According to HSE06, Cu at the Zn position in MgZn3Se4 (P-43m, #215) (atomically ordered alloy) has a distance from the Cu atom to its nearest neighbour, Se (charge 0) of 2.43 Å, a displacement of the Cu atom from the lattice site (charge 0) of 0.00 Å, a distance from the Cu atom to its nearest neighbour, Se (charge -1) of 2.44 Å and a displacement of the Cu atom from the lattice site (charge -1) of 0.01 Å.